At the DFT-HSE06 level, the (010) facet of ordered Ga₀.₅Al₀.₅As₀.₂₅Sb₀.₇₅ (Cm) (thickness t = 10.7 Å) shows a mean nearest-neighbour distance of 2.547 Å, a slab thickness between the outermost nuclei of 9.213 Å and a shortest interatomic contact of 2.422 Å. At the DFT (LDA) level, the (001) facet of CaNi₄Si₆ (I4̄2m) (thickness t = 12.6 Å) (remark: doubtful: it includes the strain energy of another functional's geometry) shows a surface energy of 1.43 J/m2. According to PET-OMat-S (machine-learned potential), LaLuCr2CSi2 (Cmcm) has an arithmetic mean of the Voigt and Reuss shear moduli of 67.57 GPa, an isotropic Young's modulus in the Voigt–Reuss–Hill (VRH) scheme of 155.0 GPa, a max. Γ phonon freq. (computed cell) of 662.7 cm⁻¹, a mixing enthalpy with respect to I4/mmm La₂Cr₂CSi₂ and I4/mmm Lu₂Cr₂CSi₂ of 27.23 meV atom⁻¹, a Hill-averaged Poisson ratio of 0.147 and a longitudinal acoustic velocity (polycrystalline average) of 4.997 km s⁻¹. According to HSE06+D3, Hf2ZrPt2Se10 (Cm) has a computed energy band gap of 1.05 eV. At the MS0 level, a sheet of InGa3Te2Se2 (Cm) (1 layer) (remark: doubtful: it includes the strain energy of another functional's geometry) shows an E_f of -0.39 eV/atom. At the DFT-PBEsol level, a neutral Ta vacancy in TaRuP (Pnma) (24-atom cell) shows an electronic DOS in a window of about ±0.4 eV centered on the Fermi energy of 0.505 states/eV per atom. At the DFT-PBEsol level, the (110) facet of fergusonite lutetium niobate (thickness t = 14.0 Å) shows an ionization energy of 5.58 eV. At the rev-vdW-DF2 level, a substitutional Ga impurity at the Ge site in BaAg₂GeSe₄ (I222) (1 of 4 replaced) shows a computed HOMO-LUMO gap of 0.000 eV.